Simulation summary

* tetragonal YTa₂Ni₂ (I4/mmm): HSE06 lowest optical phonon at the zone centre (negative if imaginary) -95.66 cm⁻¹
* tetragonal SiS2 (I-42d): r²SCAN+D3(BJ)-ATM static permittivity 7.2
* MoN2 (P63/mmc), at 5 GPa: r²SCAN lattice constant a 2.898 Å, lattice constant c 7.706 Å, density 7.345 g/cm³, mean distance to the nearest neighbour 1.611 Å, shortest distance from Mo to its first shell of neighbours 2.082 Å, longest distance from Mo to its first shell of neighbours 2.082 Å
* tetragonal Ga₃NAs₂ (I-4m2): PET-OMat-S (machine-learned potential) volume 19.1 Å³/atom